Computed values

LuSc(PO4)2 (space group I-4m2) was studied in r2SCAN meta-GGA, where its magnetization M equals 0.00 μ_B/atom.